Calculated properties

At the r2SCAN meta-GGA level, Ca2AgBiS4 (P2/m, #10) (in the unit cell of Ca2AgBiSe4) shows an elastic Debye temperature of 223.0 K.

According to MACE-MPA-0 (machine-learned potential), ordered In0.2Ga0.8N (Cm, #8) has an elastic Debye temperature of 528.0 K.

At the r2SCAN meta-GGA level, Y3Ru2Zn4 (C2/m) shows an elastic Debye temperature of 241.5 K.

According to DFT (PBEsol), ordered Cs0.5Rb0.5Li2As (Pmm2, #25) has an elastic Debye temperature of 216.9 K.

At the HSE06 hybrid DFT level, Gd2Pd6In (P-3m1) shows an elastic Debye temperature of 197.4 K.

According to rVV10, Cs2PdHg2Cl8 (C2/m, #12) has an elastic Debye temperature of 139.3 K.

At the r2SCAN meta-GGA level, AmCl2 (P21/c) shows an elastic Debye temperature of 149.9 K.

At the DFT (PBEsol) level, ordered In0.8Ga0.2P0.2Sb0.8 (R3m, #160) shows an elastic Debye temperature of 203.7 K.

According to DFT (PBEsol), AlBAs2 (R3m) has an elastic Debye temperature of 454.5 K.

Experimentally, LiI (rocksalt, Fm-3m) has a Debye temperature of 178 K (from elastic constants, low-temperature limit). According to vdW-DF2, LiI (P63/mmc, #194) has an elastic Debye temperature of 160.4 K.

At the PET-OMat-S (machine-learned potential) level, Ni3Pt5Si4 (C2, #5) shows an elastic Debye temperature of 275.9 K.

According to SG4, Rb2AsGeH (P21/m, #11) has an elastic Debye temperature of 167.3 K.

According to DFT (PBEsol), MgZn2SSe2 (Imm2, #44) has an elastic Debye temperature of 280.7 K.

At the DFT (PBEsol) level, Cs5AgAs2 (R-3m) shows an elastic Debye temperature of 110.9 K.

At the HSE06 hybrid DFT level, Sc2BiS (R-3m, #166) shows an elastic Debye temperature of 328.8 K.

According to optPBE-vdW, ordered In0.5Ga0.5P0.5Sb0.5 (P2221, #17) has an elastic Debye temperature of 254.0 K.

According to DFT (PBEsol), Pb3CdS4 (R-3m) has an elastic Debye temperature of 218.0 K.

At the HSE06 hybrid DFT level, MgZnLa2In2 (Immm) shows an elastic Debye temperature of 245.7 K.

At the DFT (PBEsol) level, Na2TeO4 (I4/mmm, #139) shows an elastic Debye temperature of 466.7 K.

According to r2SCAN meta-GGA, SrCdSSe (R3m, #160) has an elastic Debye temperature of 231.2 K.

At the MACE-MPA-0 (machine-learned potential) level, CrPd2Cu (Fmmm, #69) shows an elastic Debye temperature of 353.4 K.

At the SevenNet-l3i5 (machine-learned potential) level, YSe (P63mc) (remark: doubtful: it relaxed to a cell whose proportions differ from the given one's by over 8%) shows an elastic Debye temperature of 163.1 K.

According to PET-OMat-S (machine-learned potential), ZnCrO2 (Cmmm, #65) (remark: doubtful: it relaxed to a cell whose proportions differ from the given one's by over 8%) has an elastic Debye temperature of 476.8 K.

According to DFT (PBEsol), La4TaAs2Te (P2/m, #10) has an elastic Debye temperature of 201.7 K.

According to DFT (PBEsol), Sr2GeO2S2 (C2/m) (on the lattice of Sr2SnO2S2) has an elastic Debye temperature of 290.0 K.

According to DFT (PBEsol), Ba3HfZr2As6 (C2/m) (on the lattice of Ba3HfZr2P6) has an elastic Debye temperature of 287.5 K.

At the DFT (PBEsol) level, Cs2PdO2 (Immm, #71) shows an elastic Debye temperature of 235.4 K.

According to r2SCAN meta-GGA, Rb2PdS2 (Cmc21, #36) has an elastic Debye temperature of 184.2 K.

According to r2SCAN meta-GGA, Hg2Mg5S7 (I-4m2, #119) has an elastic Debye temperature of 261.5 K.

According to DFT (PBEsol), TaAg3 (P-6m2) has an elastic Debye temperature of 240.9 K.

According to r2SCAN meta-GGA, LaYO3 (Imma, #74) has an elastic Debye temperature of 425.8 K.

At the DFT (PBEsol) level, Pd3Sb2 (Ibam, #72) shows an elastic Debye temperature of 227.7 K.